DFT results

formula, case, method, result, experiment
lithium niobate-type TiFeO₃, -, DFT-HSE06, formation energy -2.55 eV per atom, TiFeO3 (R-3): formation enthalpy = -1246.4 kJ/mol (298 K)
CrB-type NiB, -4.5% [010] uniaxial strain, HISS, density of states within about 0.2 eV of the Fermi energy 0.176 states/eV per atom; mean Fermi speed 7.103 10⁵ m/s; E_strained − E_unstrained 22.02 meV/atom; axial stress under uniaxial loading (tensile positive) -21.13 GPa, -